First-principles data

amorphous HfO2 with 6.7 F per nm², surface Hf atom (bonded to 3 O and 4 F, and to N of the adsorbate; 2.6 Å below the adsorbate-free surface's top heavy atom) beside intact adsorbed SiMe3(NHSiMe3), coverage 0.84 per nm² | PBEsol ΔSCF on r²SCAN+rVV10 geometries (remark: its lab check passed, but had no case like this; one small patch, and a learned potential made the glass; the surface is metastable, as it has a lower form; less sure for a transition metal in a compound) | Hf 4f7/2 core-level shift with respect to the substrate line: 0.67 eV